Computed values

Cu₂HgSiSe₂Te₂ (Fmm2)
functional: GGA-PBEsol
density of states within about 0.2 eV of the Fermi level: 0.070 states/eV per atom
shear modulus (Hill average): 22.96 GPa
Young's modulus (Hill average): 61.22 GPa
Poisson's ratio (Hill average): 0.333
longitudinal speed of sound in a polycrystal: 3.764 km/s
transverse speed of sound in a polycrystal: 1.883 km/s

LaAg₅F₈ (I4̄m2)
functional: r²SCAN
formation energy: -2.08 eV/atom

BaPtSn₃ (I4mm)
functional: GGA-PBEsol
lowest optical phonon at the zone centre (negative if imaginary): 62.29 cm⁻¹

Mg₂ZnCdPt₂O₈ (Imm2), +1% [010] uniaxial strain, lateral dimensions fixed
functional: MACE-MPA-0+D3(BJ) (machine-learned potential)
energy relative to the unstrained cell: 0.977 meV/atom
uniaxial stress, positive in tension: 2.653 GPa

NbRh₂Hg (I4/mmm), +1% isotropic strain within the (001) plane
functional: SevenNet-l3i5 (machine-learned potential)
remark: doubtful: it relaxed to a cell whose proportions differ from the given one's by over 8%
volume: 16.6 Å³/atom

ZnAlGaSe₃Te (P1)
functional: r2SCAN+D4
mean electronic relative permittivity: 6.641
long-wavelength refractive index (mean over directions): 2.577

Na₂CsNbO₄ (I4̄2m), -3% biaxial strain in (001), no Poisson relaxation
functional: HISS
remark: without LO-TO splitting
highest zone-center phonon: 870 cm-1

YLaInSn (F4̄3m)
functional: LDA (VWN)
density of states within about 0.2 eV of the Fermi level: 0.860 states/eV per atom
mean Fermi velocity: 4.016 10⁵ m/s